thermal ALD of CoAl on Al/Co-terminated CoAl(110) from Co(EtCp)2, then AlH3(N(CH3)3), doses: 10 Pa for 2 s then 100 Pa for 10 s, with 5 s purges
functional: a mean-field microkinetic model on RPBE//rev-vdW-DF2 (worse than guessing on published processes)
remark: this model missed its lab check; the model has no sink for the precursor's carbon, so any that stays limits growth; the cycles deposit an excess of the co-reactant's metal; the co-reactant alone keeps depositing its own metal
net Al growth per cycle (400 °C): 1.1e+07 atoms/nm²
net Co growth per cycle (400 °C): 0.00 atoms/nm²

thermally activated (plasma-free) ALD of Al₃Ta on Al₃Ta(110) with Al termination, half-cycles in the order TaF₅, AlH(CH₃)₂, doses: 10 Pa for 2 s then 100 Pa for 10 s, with 5 s purges
functional: a mean-field microkinetic model on optB88-vdW//rev-vdW-DF2 (worse than guessing on published processes)
remark: this model missed its lab check; self-limited growth, off the film's composition, with solid Ta2C favoured
net Al growth per cycle (100 °C): 0.015 atoms/nm²
net Ta growth per cycle (100 °C): 4.0 atoms/nm²